Simulation summary

Compound, Case, Functional, Remark, Result
amorphous 1:3:2 indium-gallium-zinc oxide, "O atom (bonded to 1 In, 1 Ga and 1 Zn; to 1 In, 1 Ga and 2 Zn without the defect; 3.18 Å from the defect) at an O vacancy (charge 0; the missing O was bonded to 2 In and 1 Ga; nearest metals Ga at 1.6 Å, In at 1.7 Å, In at 2.2 Å, Zn at 2.7 Å and Ga at 2.7 Å)", LAK on r2SCAN geometries, such values missed their lab check; a learned potential made the glass, ¹⁷O quadrupolar coupling constant C_Q 4.34 MHz
"loss of one H atom from adsorbed CH2CHCH to the surface, forming CHCHCH* and H*, on Al-terminated RuAl(100)", -, r2SCAN+rVV10//rev-vdW-DF2, not checked against measurements, ΔE of reaction with adsorbates at infinite separation 0.24 eV